crystal & space group & functional & result \\
\hline
CdRb$_{2}$SiTe$_{4}$ & I$\bar{4}$2m, No. 121 & r2SCAN+rVV10 & average atomic basin volume of rubidium from Bader analysis 27.2 Å^3; average atomic basin volume of cadmium from Bader analysis 23.6 Å^3; average atomic basin volume of silicon from Bader analysis 16.4 Å^3; average atomic basin volume of tellurium from Bader analysis 45.5 Å^3 \\
MgIrGa4 & Pmma & r²SCAN & average atomic basin volume of magnesium from Bader analysis 7.0 Å^3; average atomic basin volume of iridium from Bader analysis 23.4 Å^3; average atomic basin volume of gallium from Bader analysis 18.1 Å^3 \\
Y10CoAl3 & P63/mmc & r²SCAN & average atomic basin volume of yttrium from Bader analysis 22.5 Å^3; average atomic basin volume of cobalt from Bader analysis 33.2 Å^3; average atomic basin volume of aluminum from Bader analysis 36.7 Å^3 \\
Nb6VRu & I4/mmm & r²SCAN & average atomic basin volume of niobium from Bader analysis 16.8 Å^3; average atomic basin volume of vanadium from Bader analysis 12.8 Å^3; average atomic basin volume of ruthenium from Bader analysis 20.9 Å^3 \\
C4H10Cl2GaN & P21/c & r2SCAN+rVV10 & average atomic basin volume of nitrogen from Bader analysis 12.0 Å^3; average atomic basin volume of hydrogen from Bader analysis 6.5 Å^3; average atomic basin volume of gallium from Bader analysis 10.7 Å^3; average atomic basin volume of carbon from Bader analysis 8.8 Å^3; average atomic basin volume of chlorine from Bader analysis 33.9 Å^3 \\
V$_{2}$NiO$_{6}$ & P$\bar{3}$1m, No. 162 & r2SCAN+U & average atomic basin volume of nickel from Bader analysis 8.8 Å^3; average atomic basin volume of vanadium from Bader analysis 6.1 Å^3; average atomic basin volume of oxygen from Bader analysis 11.2 Å^3 \\
La2ZnSi & Fm-3m & r²SCAN & average atomic basin volume of lanthanum from Bader analysis 24.1 Å^3; average atomic basin volume of zinc from Bader analysis 24.2 Å^3; average atomic basin volume of silicon from Bader analysis 30.8 Å^3 \\
Au$_{12}$Ag$_{3}$Cr & P4/mmm, No. 123 & r²SCAN & average atomic basin volume of chromium from Bader analysis 11.3 Å^3; average atomic basin volume of silver from Bader analysis 15.2 Å^3; average atomic basin volume of gold from Bader analysis 18.4 Å^3 \\
tetragonal Pb$_{2}$CsCl$_{5}$ & I4/mcm, No. 140 & r2SCAN+rVV10 & average atomic basin volume of cesium from Bader analysis 35.8 Å^3; average atomic basin volume of lead from Bader analysis 22.7 Å^3; average atomic basin volume of chlorine from Bader analysis 31.1 Å^3 \\
Zn$_{3}$Co$_{4}$Nb$_{2}$ & C2/m, No. 12 & r²SCAN & average atomic basin volume of niobium from Bader analysis 13.8 Å^3; average atomic basin volume of cobalt from Bader analysis 13.3 Å^3; average atomic basin volume of zinc from Bader analysis 12.6 Å^3 \\
Pt$_{4}$Pd$_{4}$Mo & I4/mmm, No. 139 & r²SCAN & average atomic basin volume of molybdenum from Bader analysis 12.2 Å^3; average atomic basin volume of palladium from Bader analysis 14.5 Å^3; average atomic basin volume of platinum from Bader analysis 16.4 Å^3 \\
C15H12Ag2N4O6S & P-1 & r2SCAN+rVV10 & average atomic basin volume of silver from Bader analysis 19.4 Å^3; average atomic basin volume of carbon from Bader analysis 10.5 Å^3; average atomic basin volume of oxygen from Bader analysis 14.9 Å^3; average atomic basin volume of nitrogen from Bader analysis 9.3 Å^3; average atomic basin volume of hydrogen from Bader analysis 5.9 Å^3; average atomic basin volume of sulfur from Bader analysis 17.6 Å^3 \\
IrAsBr$_{2}$ & P3m1, No. 156 & r2SCAN+rVV10 & average atomic basin volume of iridium from Bader analysis 18.9 Å^3; average atomic basin volume of arsenic from Bader analysis 16.4 Å^3; average atomic basin volume of bromine from Bader analysis 30.0 Å^3 \\
SnCoS & P2$_{1}$/c, No. 14 & r²SCAN & average atomic basin volume of cobalt from Bader analysis 11.7 Å^3; average atomic basin volume of tin from Bader analysis 19.6 Å^3; average atomic basin volume of sulfur from Bader analysis 18.3 Å^3 \\
Cr3Pd12Ag & P4/mmm & r²SCAN & average atomic basin volume of chromium from Bader analysis 10.7 Å^3; average atomic basin volume of palladium from Bader analysis 16.0 Å^3; average atomic basin volume of silver from Bader analysis 15.0 Å^3 \\
Ga$_{2}$TeSe$_{4}$ & I4/m, No. 87 & r2SCAN+rVV10 & average atomic basin volume of gallium from Bader analysis 13.8 Å^3; average atomic basin volume of tellurium from Bader analysis 32.8 Å^3; average atomic basin volume of selenium from Bader analysis 30.0 Å^3 \\
CoAc$_{4}$Br$_{5}$ & Immm, No. 71 & r2SCAN+rVV10 & average atomic basin volume of cobalt from Bader analysis 31.7 Å^3; average atomic basin volume of actinium from Bader analysis 29.7 Å^3; average atomic basin volume of bromine from Bader analysis 38.3 Å^3 \\
Sr2NiMoO6 & I4/m & r2SCAN+U & average atomic basin volume of strontium from Bader analysis 15.6 Å^3; average atomic basin volume of nickel from Bader analysis 8.4 Å^3; average atomic basin volume of molybdenum from Bader analysis 8.1 Å^3; average atomic basin volume of oxygen from Bader analysis 12.4 Å^3 \\
CuPdRhMg$_{3}$Y$_{3}$ & P$\bar{6}$, No. 174 & r²SCAN & average atomic basin volume of yttrium from Bader analysis 17.3 Å^3; average atomic basin volume of magnesium from Bader analysis 8.4 Å^3; average atomic basin volume of rhodium from Bader analysis 37.7 Å^3; average atomic basin volume of palladium from Bader analysis 36.8 Å^3; average atomic basin volume of copper from Bader analysis 38.5 Å^3 \\
IrYb$_{2}$Ge$_{2}$ & C2/m, No. 12 & r²SCAN & average atomic basin volume of ytterbium from Bader analysis 16.3 Å^3; average atomic basin volume of iridium from Bader analysis 25.0 Å^3; average atomic basin volume of germanium from Bader analysis 22.7 Å^3 \\
Ca$_{8}$As$_{5}$Br & I$\bar{4}$, No. 82 & r2SCAN+rVV10 & average atomic basin volume of calcium from Bader analysis 14.7 Å^3; average atomic basin volume of arsenic from Bader analysis 40.6 Å^3; average atomic basin volume of bromine from Bader analysis 35.6 Å^3 \\
TaV5Ir2 & P-4m2 & r²SCAN & average atomic basin volume of tantalum from Bader analysis 14.3 Å^3; average atomic basin volume of vanadium from Bader analysis 10.6 Å^3; average atomic basin volume of iridium from Bader analysis 22.8 Å^3 \\
ScTe3 & Cmcm & r2SCAN+rVV10 & average atomic basin volume of scandium from Bader analysis 12.4 Å^3; average atomic basin volume of tellurium from Bader analysis 33.2 Å^3 \\
LaPtP & P-6m2 & r²SCAN & average atomic basin volume of lanthanum from Bader analysis 20.4 Å^3; average atomic basin volume of platinum from Bader analysis 23.4 Å^3; average atomic basin volume of phosphorus from Bader analysis 19.9 Å^3 \\
Ru$_{2}$Tm$_{3}$Ge$_{3}$ & Cmcm, No. 63 & r²SCAN & average atomic basin volume of thulium from Bader analysis 16.0 Å^3; average atomic basin volume of ruthenium from Bader analysis 21.5 Å^3; average atomic basin volume of germanium from Bader analysis 21.0 Å^3 \\
RhZrSc$_{3}$ & C2/m, No. 12 & r²SCAN & average atomic basin volume of scandium from Bader analysis 14.2 Å^3; average atomic basin volume of zirconium from Bader analysis 32.2 Å^3; average atomic basin volume of rhodium from Bader analysis 30.0 Å^3 \\
Bi$_{2}$Ba$_{4}$N & I4/mmm, No. 139 & r2SCAN+rVV10 & average atomic basin volume of barium from Bader analysis 29.9 Å^3; average atomic basin volume of bismuth from Bader analysis 61.3 Å^3; average atomic basin volume of nitrogen from Bader analysis 19.2 Å^3 \\
FeIr3Al4 & I4/mmm & r²SCAN & average atomic basin volume of iron from Bader analysis 14.9 Å^3; average atomic basin volume of iridium from Bader analysis 23.8 Å^3; average atomic basin volume of aluminum from Bader analysis 4.3 Å^3 \\
GaMn$_{4}$CuSe$_{8}$ & F$\bar{4}$3m, No. 216 & r²SCAN & average atomic basin volume of copper from Bader analysis 15.2 Å^3; average atomic basin volume of manganese from Bader analysis 11.2 Å^3; average atomic basin volume of gallium from Bader analysis 15.3 Å^3; average atomic basin volume of selenium from Bader analysis 27.9 Å^3 \\
C$_{6}$H$_{6}$NNaO$_{3}$S & P2$_{1}$/c, No. 14 & r2SCAN+rVV10 & average atomic basin volume of sodium from Bader analysis 8.4 Å^3; average atomic basin volume of carbon from Bader analysis 11.5 Å^3; average atomic basin volume of oxygen from Bader analysis 16.7 Å^3; average atomic basin volume of nitrogen from Bader analysis 15.2 Å^3; average atomic basin volume of hydrogen from Bader analysis 6.0 Å^3; average atomic basin volume of sulfur from Bader analysis 5.0 Å^3 \\
GeOSe & I2$_{1}$2$_{1}$2$_{1}$, No. 24 & r²SCAN & average atomic basin volume of germanium from Bader analysis 12.1 Å^3; average atomic basin volume of oxygen from Bader analysis 17.0 Å^3; average atomic basin volume of selenium from Bader analysis 35.8 Å^3 \\
Ni$_{5}$HfP & P4/mmm, No. 123 & r²SCAN & average atomic basin volume of hafnium from Bader analysis 12.0 Å^3; average atomic basin volume of nickel from Bader analysis 12.1 Å^3; average atomic basin volume of phosphorus from Bader analysis 13.0 Å^3 \\